Computed values

Task: estimate the HSE result for Mg3Ni4P4 (No. 12).
Answer: density of states within about 0.4 eV of the Fermi level 0.288 states/eV per atom

Task: estimate the GGA-PBEsol result for MgLaPt4Al2 (No. 166).
Answer: formation energy -0.98 eV/atom

Task: estimate the DFT-LDA result for the (100) surface of Ti5In2Sn (I4/mmm) (6.2 Å film).
Answer: density of states within about 0.2 eV of the Fermi level 1.568 states/eV per atom

Task: estimate the OFR2 result for Sb-site Cd in Sc4BiSb2 (No. 122) (1 of 8 replaced) (remark: doubtful: it includes the strain energy of another functional's geometry).
Answer: substitution energy 1.96 eV

Q: What does PET-OMat-S (machine-learned potential) give for neutral Se on the Te site in a sheet of In2SSeTe (35 atoms per supercell, pure elements as reference)?
A: The formation energy is -0.58 eV.

Task: estimate the r²SCAN result for Al-site Nb in wurtzite AlN (1 of 24 replaced) (remark: doubtful: differences from other cells or methods may come from unequal k-meshes, smearings or other settings).
Answer: largest spin moment on one atom 0.975 μB

Q: What does r2SCAN+rVV10 give for an atomically thin sheet of MgTeMoO6 (No. 18) (N = 2 layers) (remark: doubtful)?
A: The hole mass (harmonic mean over directions) is 3.033 m_e.

Task: estimate the PET-MAD-S 1.6 (machine-learned potential) result for Cu2CdSiS4 (No. 121).
Answer: shear modulus (Hill average) 26.85 GPa, Young's modulus (Hill average) 72.01 GPa, elastic constant C11 101.3 GPa, elastic constant C12 69.43 GPa, elastic constant C13 63.29 GPa and elastic constant C33 87.77 GPa

Q: What does GGA-PBEsol give for the (110) surface of Nb8Au (No. 139) (film thickness 6.8 Å)?
A: The surface energy is 2.76 J/m2.

Task: estimate the r2SCAN+D4 result for AgCuIn2Se2Te2 (C2) (remark: doubtful: it includes the strain energy of another functional's geometry).
Answer: formation energy -0.42 eV/atom

Task: estimate the GGA-PBEsol result for BaNi3 (No. 166).
Answer: lowest optical phonon at the zone centre (negative if imaginary) 47.90 cm⁻¹

Task: estimate the PET-OMAD-S (machine-learned potential) result for the (001) surface of Cd2SSe (No. 59) (film thickness 7.8 Å).
Answer: surface energy 0.53 J/m2